DFT results

Compound	System	Method	Remark	log10 of the frequency factor for desorption of the gaseous product in s⁻¹ at 250 °C	log10 of the first-order rate constant for desorption of the gaseous product in s⁻¹ at 250 °C
non-crystalline Si₃N₄ with 4.3 surface NH₂ and 4.3 surface NH per square nanometer	reaction N-H* + SiH3(nBu) → N-SiH2(nBu)* + H2 (SiH3(nBu) = butylsilane), 1.16 nm² slab cell, gas phase at 10 Pa	transition-state theory on r2SCAN+rVV10	not checked against measurements; its edge-sharing tetrahedra may be unusually reactive; one patch of a glass that a learned potential made; the slab has a lower form	12.7	12.9